First-principles data

Formula  Space group  Case  Method  Remark  Result  experimental value
Sc4In3N7  Imm2  Al substituting for In (site 3 of 3), 1 in 6  HSE  -  computed widest gap near the Fermi level 2.224 eV; computed gap between filled and empty levels 2.224 eV  -
Hf2Sn2S7Se  Pm  -  HSE06+D3(BJ)  -  computed widest gap near the Fermi level 0.840 eV; computed gap between filled and empty levels 0.840 eV  -
silver bismuth telluride (AgBiTe2)  R-3m  -  HSE  -  computed widest gap near the Fermi level 0.362 eV; computed gap between filled and empty levels 0.362 eV  AgBiTe2 (rocksalt (B1), Fm-3m): band gap = 0.3 eV
WSeTe  Pmmn  neutral Se-on-Te antisite, 24-atom cell  HISS  -  computed widest gap near the Fermi level 1.375 eV; computed gap between filled and empty levels 1.375 eV  -
indium aluminum antimonide (In4Al3Sb7)  Cm  bismuth on the antimony site (site 5 of 7), substitution level 1/21  M05  -  computed widest gap near the Fermi level 1.728 eV; computed gap between filled and empty levels 1.728 eV  -
ZrS2I2  P-1  -  HSE06+D3(BJ)  -  computed widest gap near the Fermi level 2.073 eV; computed gap between filled and empty levels 2.073 eV  -
BaPdCl4  Pbcn  Ga substituting for Pd, 1 in 4  HSE  doubtful  computed widest gap near the Fermi level 1.639 eV  -
chalcopyrite AgAlS2  -  mercury on the aluminum site, substitution level 1/8  HSE  -  computed widest gap near the Fermi level 2.464 eV; computed gap between filled and empty levels 0.000 eV; net spin moment of the cell 1 μB; largest spin moment on one atom 0.113 μB  undoped AgAlS2 (chalcopyrite, I-42d): band gap = 3.13 eV
sodium lithium actinium phosphide (NaLi2AcP2)  P-3m1  neutral interstitial hydrogen, 54-atom simulation cell  GGA-PBEsol  doubtful: the moment doesn't fit the electron count, so bands are partly filled on this k-mesh  computed widest gap near the Fermi level 0.877 eV; computed gap between filled and empty levels 0.000 eV  -
magnesium manganese sulfide (Mg5MnS6)  C2/m  -  HSE  -  computed widest gap near the Fermi level 3.045 eV; computed gap between filled and empty levels 3.045 eV; largest spin moment on one atom 4.576 μB  -
magnesium bismuth oxide (MgBiO3)  R3  -  MN15-L  -  computed widest gap near the Fermi level 1.452 eV; computed gap between filled and empty levels 1.452 eV  -
barium magnesium hydride (Ba2MgH6)  Fm-3m  antimony on the magnesium site, substitution level 1/8  PBE0  -  computed widest gap near the Fermi level 1.555 eV; computed gap between filled and empty levels 1.466 eV; net spin moment of the cell 1 μB; largest spin moment on one atom 0.207 μB  -
Zn6S4SeTe  Cm  -  HSE  -  computed widest gap near the Fermi level 1.939 eV; computed gap between filled and empty levels 1.939 eV  -
GeF2  P212121  Sn substituting for Ge, 6.25% Sn  DSH  -  computed widest gap near the Fermi level 6.529 eV; computed gap between filled and empty levels 6.529 eV  -
yttrium scandium indium nitride (Y3Sc2In3N8)  C2/m  -  HSE  -  computed widest gap near the Fermi level 2.369 eV; computed gap between filled and empty levels 2.369 eV  -
cadmium mercury zinc selenide (Cd2HgZnSe4)  Amm2  -  HISS  -  computed widest gap near the Fermi level 1.415 eV; computed gap between filled and empty levels 1.415 eV  -
Cd3Zn2S4Te  Imm2  neutral zinc on the cadmium site (site 1 of 3), 30-atom simulation cell  GGA-PBEsol  -  computed widest gap near the Fermi level 0.434 eV; computed gap between filled and empty levels 0.434 eV  -
rubidium copper bromide (RbCu2Br3)  Cmcm  selenium on the bromine site (4-fold site), substitution level 1/12  r²SCAN  -  computed widest gap near the Fermi level 1.767 eV; computed gap between filled and empty levels 0.250 eV  -
In2SnMoO8  Cmmm  neutral In vacancy, 24-atom cell  DSH  doubtful  computed widest gap near the Fermi level 2.592 eV  -
Cd2Zn5S5Se2  R3m  -  HSE  -  computed widest gap near the Fermi level 2.435 eV; computed gap between filled and empty levels 2.435 eV  -
orthorhombic ZnGeN2  -  gold on the zinc site, substitution level 1/8  r2SCAN+D3(BJ)-ATM  -  computed widest gap near the Fermi level 1.004 eV; computed gap between filled and empty levels 0.250 eV  undoped ZnGeN2 (orthorhombic, Pna21): band gap = 3.3 eV (direct)
3R-LaCuO2  -  gadolinium on the lanthanum site, substitution level 1/13  DD-r2SCANH  doubtful: the step to a band edge, which was taken from another method's bands, may not hold here  computed widest gap near the Fermi level 4.753 eV; computed gap between filled and empty levels 4.753 eV  -
scandium nickel oxide (Sc2Ni2O7)  Fd-3m  platinum on the nickel site, substitution level 1/8  N12  -  computed widest gap near the Fermi level 0.408 eV; computed gap between filled and empty levels 0.408 eV  -
indium titanium oxide (In2Ti2O7)  C2/m  hydrogen on the oxygen site (2-fold site), substitution level 1/21  GGA-PBEsol  doubtful: the moment doesn't fit the electron count, so bands are partly filled on this k-mesh  computed widest gap near the Fermi level 3.106 eV; computed gap between filled and empty levels 0.000 eV  -